With ωB97X-D3(BJ), we obtain for the product complex of the gas-phase ligand exchange MoOCl3 + Al(N(CH3)2)3 → MoO(N(CH3)2)Cl2 + Al(N(CH3)2)2Cl (multiplicity: doublet) an Al-Cl bond distance (bond that forms during the reaction) of 2.13 Å and a MBO(Al–Cl) for the bond formed during the reaction of 1.16.

Calculations on the gas-phase protolysis Al(CH3)2Cl + CH3CH2OH → Al(CH3CH2O)(CH3)2 + HCl with ωB97X-D3(BJ) yield an Al–Cl interatomic distance for the bond that reacts in the first reactant of 2.11 Å, an Al-Cl Mayer BO (reacting bond, reactant 1) of 1.14, a q(Al) (Hirshfeld, reactant 1) of 0.58 e, a length of the reacting H–O bond in the second reactant of 0.96 Å and a MBO(H–O) for the reacting bond in the second reactant of 0.98.

Calculations on the transition state of the gas-phase ligand exchange BCl2CH3 + Al(CH3)3 → BCl(CH3)2 + Al(CH3)2Cl (singlet path) with ωB97X-D3(BJ) yield an Al-Cl distance (forming bond) of 2.46 Å and a Mayer bond order of the forming Al-Cl bond of 0.37.

Calculations on the product complex for the gas-phase ligand-exchange reaction Nb(CH₃)₂Cl₃ + Al(CH₃)₃ → Nb(CH₃)₃Cl₂ + Al(CH₃)₂Cl (multiplicity: singlet) with ωB97X-D3(BJ) yield an Al-Cl bond distance (bond that forms during the reaction) of 2.26 Å and a MBO(Al–Cl) for the bond formed during the reaction of 0.66.

With ωB97X-D3(BJ), we obtain for the entrance-channel complex of the gas-phase MoH₂Cl₃ + AlH₃ → MoH₃Cl₂ + AlH₂Cl exchange reaction (multiplicity: doublet) an Al-Cl bond distance (bond that forms during the reaction) of 3.28 Å and a MBO(Al–Cl) for the bond formed during the reaction of 0.02.